Computed values

We ran HISS on a missing As atom with added H near the Al2O3-on-In-terminated-InAs(001) interface (2.0 Å into the InAs from interface 1, the upper cation-terminated (001) face of InAs against Al2O3) (remark: one site in one model; includes a wider rearrangement of the stack; the defect moves or rebonds away from this site; its depth differs with its charge; not checked against measurements) and found that its Eb(H) at constant q = +2 (vs. free H atom, Eb > 0 means bound) is 1.73 eV, its Eb(H) at constant q = 0 (vs. free H atom, Eb > 0 means bound) is 1.87 eV, its Eb(H) at constant q = -1 (vs. free H atom, Eb > 0 means bound) is 1.99 eV, its hydrogen binding energy referenced to the free atom (Fermi energy at the InAs valence-band maximum, positive if favourable) is 1.19 eV and its binding energy with respect to free atomic hydrogen for a mid-gap Fermi level in InAs (positive means favourable) is 1.47 eV.
We ran DD-PBE0 on HSE06 geometries on the Zn_Ga–Zn_Ga pair in hexagonal GaN (charge 0, spin 1, about Cs symmetry, nucleus: Ga with 4 N at 1.92 to 1.96 Å, 3.83 Å from the atom with the most spin) (remark: probably depends on the cell's size; the isotropic part lacks core polarization) and found that its gallium-69 contact hyperfine constant is -35.1 MHz and its axial hyperfine coupling constant b of ⁶⁹Ga (with A∥ = a + 2b) is 0.81 MHz.
When a vacant O site near the interface of orthorhombic-phase Hf0.5Zr0.5O2(100) on amorphous Al2O3 (0.7 Å into the amorphous Al2O3 from interface 1, at a site bonded to 2 Al + 1 Hf) is calculated with HSE06 (remark: one site in one model), the integrated spin density in charge state +1 is 1 Bohr magnetons, the closest Al···Hf approach across the vacancy at charge state +1 is 2.98 Å and the max. Hirshfeld spin per atom (Hf, q = +1) is 0.31 Bohr magnetons.
We ran transition-state theory with Eckart tunneling on ωB97M-V//ωB97X-D3(BJ) on the gas-phase protolysis Sc(Me-amd)Cp2 + HCl → ScCp2Cl + HMe-amd (HMe-amd: N,N'-dimethylacetamidine, Me-amd: N,N'-dimethylacetamidinate) (remark: this method missed its lab check on rates; overstated, as the saddle lies below the reactants) and found that its common logarithm of the limiting high-pressure reaction probability per collision at 100 °C is -4.3, its common logarithm of the limiting high-pressure reaction probability per collision at 200 °C is -4.6, its common logarithm of the limiting high-pressure reaction probability per collision at 300 °C is -4.8 and its common logarithm of the limiting high-pressure reaction probability per collision at 400 °C is -4.9.
When a single Ni adatom on Ru(0001) under 3% of biaxial compression is calculated with transition-state theory on PBEsol with r²SCAN+rVV10's prefactor (remark: not checked against measurements), the adatom hop rate per path along the easy diffusion direction at 25 °C is 1.3e+09 s⁻¹, the adatom hop rate per path along the easy diffusion direction at 100 °C is 6.6e+09 s⁻¹, the adatom hop rate per path along the easy diffusion direction at 250 °C is 4.1e+10 s⁻¹ and the adatom hop rate per path along the easy diffusion direction at 400 °C is 1.1e+11 s⁻¹.
We ran one-shot HSE06 on r²SCAN+rVV10 orbitals and geometries on a vacuum-separated ZrO2 (010) slab containing 6 cation planes and constructed from the non-centrosymmetric orthorhombic structure (space group Pca2_1) (polar axis c, 2×1 cell, bare, doped with 2 N for O and 1 O vacancy per 54 Å² cell, dopants in the second cation layer) (remark: the same calculation in r2SCAN+rVV10 missed its lab check; the doped film is only metastable; includes a rearrangement of a face with the dopants in the middle) and found that its segregation energy E_seg relative to the slab center (negative = favorable) is -0.023 eV per N.
When Ge(100)-(2×1), with one H on each dimer atom, after adsorbing 18.8 O per nm² (1.28 nm² cell) is calculated with HSE06//r²SCAN+rVV10 (remark: a rebuilt layer, which a real surface needn't reach; r2SCAN+rVV10 missed its lab check on level shifts), the energy of the highest occupied electronic state in the slab's upper half, with the vacuum level at zero is -6.73 eV and the LUMO level of the upper half of the slab relative to vacuum is -4.98 eV.
We ran RPBE ΔSCF on r²SCAN+rVV10 geometries on an F atom (bonded to Ti of the surface) of reacted hexafluoroacetylacetone (enol) (split into C5H2F5O2 (on Ti) and F (on Ti)) on clean TiN(100) (coverage 0.86 per nm²) (remark: not checked against measurements; other products may be lower) and found that its core-level F 1s binding-energy shift (relative to F bonded to C in gaseous Hhfac, a mean over 3 such atoms, after adding the adsorbate-free surface's work function) is -7.88 eV.